Simulation summary

formula  space group  functional  result
tetragonal Nb-Rh-Ir compound Nb<sub>3</sub>Rh<sub>2</sub>Ir  P4/mmm  r2SCAN  elastic constant (C11) 407 GPa; elastic constant (C12) 139 GPa; elastic constant (C13) 185 GPa; elastic constant (C33) 412 GPa; elastic constant (C44) 115 GPa; elastic constant (C66) 34.7 GPa
triclinic K<sub>2</sub>In<sub>2</sub>B<sub>2</sub>P<sub>4</sub>O<sub>16</sub>(OH)<sub>2</sub>  P-1  r2SCAN  elastic constant (C24) -3.2 GPa; elastic constant (C25) 4.7 GPa; elastic constant (C26) -4.0 GPa; elastic constant (C34) -16.8 GPa; elastic constant (C35) 8.0 GPa; elastic constant (C36) -11.9 GPa
monoclinic iridium palladium germanide (IrPd<sub>3</sub>Ge<sub>4</sub>)  Pm  r2SCAN  elastic constant (C44) 74.1 GPa; elastic constant (C55) 90.2 GPa; elastic constant (C66) 79.0 GPa; elastic constant (C15) 2.2 GPa; elastic constant (C25) 0.0 GPa; elastic constant (C35) 0.5 GPa
Ca2AuSi2  C2/m  r2SCAN  elastic constant (C46) 9.5 GPa
Zr2Cu2Si3  Cmcm  r2SCAN  elastic constant (C11) 260 GPa; elastic constant (C12) 91.8 GPa; elastic constant (C13) 111 GPa; elastic constant (C22) 275 GPa; elastic constant (C23) 103 GPa; elastic constant (C33) 233 GPa
monoclinic CuOF<sub>2</sub>  C2/m  r²SCAN+rVV10  elastic constant (C11) 43.3 GPa; elastic constant (C12) 23.7 GPa; elastic constant (C13) 22.6 GPa; elastic constant (C22) 161 GPa; elastic constant (C23) 14.4 GPa; elastic constant (C33) 21.8 GPa
orthorhombic scandium hafnium nickel germanide (Sc<sub>2</sub>HfNi<sub>4</sub>Ge<sub>4</sub>)  Immm  r2SCAN  elastic constant (C11) 262 GPa; elastic constant (C12) 103 GPa; elastic constant (C13) 82.5 GPa; elastic constant (C22) 267 GPa; elastic constant (C23) 79.1 GPa; elastic constant (C33) 290 GPa
rhombohedral Mg<sub>2</sub>ScSbO<sub>6</sub>  R3  r2SCAN  elastic constant (C11) 310 GPa; elastic constant (C12) 119 GPa; elastic constant (C13) 102 GPa; elastic constant (C33) 284 GPa; elastic constant (C44) 103 GPa; elastic constant (C14) 3.3 GPa
tetragonal YCuOS  P4/nmm  r2SCAN  elastic constant (C11) 208 GPa; elastic constant (C12) 55.3 GPa; elastic constant (C13) 63.9 GPa; elastic constant (C33) 130 GPa; elastic constant (C44) 27.8 GPa; elastic constant (C66) 52.7 GPa
triclinic BaMo(BO<sub>3</sub>)<sub>2</sub>  P-1  r²SCAN+U  elastic constant (C24) 13.9 GPa; elastic constant (C25) -9.2 GPa; elastic constant (C26) 6.8 GPa; elastic constant (C34) -0.1 GPa; elastic constant (C35) -1.1 GPa; elastic constant (C36) 2.2 GPa
monoclinic C<sub>2</sub>H<sub>3</sub>KS<sub>3</sub>  P2<sub>1</sub>/c  r²SCAN+rVV10  elastic constant (C44) 6.3 GPa; elastic constant (C55) 4.6 GPa; elastic constant (C66) 5.4 GPa; elastic constant (C15) 1.8 GPa; elastic constant (C25) 0.3 GPa; elastic constant (C35) -1.9 GPa
EuIr4In2Ge4  I-42m  r2SCAN  elastic constant (C11) 264 GPa; elastic constant (C12) 63.7 GPa; elastic constant (C13) 110 GPa; elastic constant (C33) 247 GPa; elastic constant (C44) 97.0 GPa; elastic constant (C66) 63.0 GPa
La2Y3Au2  C2/m  r2SCAN  elastic constant (C46) -1.4 GPa
triclinic magnesium manganese fluoride (MgMnF<sub>5</sub>)  P-1  r²SCAN+U  elastic constant (C24) -9.2 GPa; elastic constant (C25) -2.5 GPa; elastic constant (C26) 9.5 GPa; elastic constant (C34) 4.4 GPa; elastic constant (C35) -10.9 GPa; elastic constant (C36) -1.0 GPa
hexagonal zirconium iridium gallium germanide (Zr<sub>3</sub>IrGa<sub>3</sub>Ge<sub>2</sub>)  P-62m  r2SCAN  elastic constant (C11) 150 GPa; elastic constant (C12) 133 GPa; elastic constant (C13) 117 GPa; elastic constant (C33) 231 GPa; elastic constant (C44) 50.1 GPa
rhombohedral Y-Mg-Au-Zn compound YMg<sub>2</sub>Au<sub>2</sub>Zn<sub>2</sub>  R-3m  r2SCAN  elastic constant (C11) 150 GPa; elastic constant (C12) 82.3 GPa; elastic constant (C13) 53.5 GPa; elastic constant (C33) 81.8 GPa; elastic constant (C44) 26.7 GPa; elastic constant (C14) 1.2 GPa